DFT results

When the etch step Br2(g) → Br (held as an anion, near the surface but with no covalent bond to it) + Br (on the site's own Ge and its neighbour Ge), with the surface's Ge-Ge parted (the first reaction of Br2 near the Ge-Ge back bond of (*Ge)(*GeH)2GeBr) on Ge(110) covered by 1 ML H (one per top Ge atom) (1.36 nm² cell) is calculated with r2SCAN+rVV10, the ZPVE correction to the activation barrier from the adsorbed state is 0.00 eV, the ZPVE correction to the saddle-point energy relative to isolated reactants is 0.02 eV, the ZPE correction to the adsorption energy before reaction is 0.01 eV and the zero-point energy correction to the reaction energy, from separated reactants to product is 0.02 eV.
When the etch step (*N)2(*NH)SiH + HF(g) + NH3(g) → (*N)2SiHF···*NH2 + NH3(g) (HF adding across the Si-N back bond (to *NH), with NH3 as the proton's relay) on (0001) face of β-Si3N4 carrying 6.0 Si–H and 6.0 NH per nm² (1.50 nm² cell) is calculated with r2SCAN+rVV10, the change in zero-point energy from the adsorbed reactant to the transition state is 0.00 eV, the ΔE_ZPE of the transition state vs. separated reactants is 0.16 eV, the zero-point energy correction to the co-adsorption energy of the two reactant molecules is 0.16 eV and the zero-point correction ΔE_ZPE to the energy of reaction from isolated reactants to isolated products is 0.17 eV.